Calculated properties

Zr (zirconium) (P6₃/mmc, hexagonal), bismuth impurity atoms dissolved | PBEsol on r²SCAN geometries (remark: the same calculation in r2SCAN missed its lab check on differences between solutes) | equilibrium activation enthalpy of vacancy-assisted diffusion, with its most stable site as the zero of energy: 2.69 eV
Cu (copper) (Fm3̄m, cubic), osmium impurity atoms dissolved | PBEsol on r²SCAN geometries (remark: the same calculation in r2SCAN missed its lab check on differences between solutes) | equilibrium activation enthalpy of vacancy-assisted diffusion, with its most stable site as the zero of energy: 2.79 eV
Al (aluminum) (Fm3̄m, cubic), copper impurity atoms dissolved | PBEsol on r²SCAN geometries (remark: the same calculation in r2SCAN missed its lab check on differences between solutes) | equilibrium activation enthalpy of vacancy-assisted diffusion, with its most stable site as the zero of energy: 1.31 eV
W (tungsten) (Pm3̄n, cubic), tin impurity atoms dissolved | RPBE on r²SCAN geometries (remark: the same calculation in r2SCAN missed its lab check on differences between solutes) | equilibrium activation enthalpy of vacancy-assisted diffusion, with its most stable site as the zero of energy: 5.85 eV